DFT results

| Compound | System | Functional | Remark | Average reaction energy per adsorbate (uncoated surface and gas as reference, negative = favourable) [eV] | Surface work function prior to functionalisation [eV] |
|---|---|---|---|---|---|
| bare RuAl(110) | ordered monolayer of the phosphonic acid C6H6F9O3P (R-PO(OH)2 → RPO3H* + ½ H2, R = 1H,1H,2H,2H-perfluorohexyl), 2.28 molecules per nm², 2 per cell | r2SCAN+rVV10 on rev-vdW-DF2 geometries | not checked against measurements; r2SCAN+rVV10's magnetism here may be an artefact | -2.54 | 4.82 |